First-principles data

formula; space group; theory; remark; ΔE_mix vs. P6/mmm LaPd5 and P6/mmm LaPt5 [meV/atom]
LaPd2Pt3; Cmmm; DFT (PBE); doubtful: it includes the strain energy of another functional's geometry; 8.648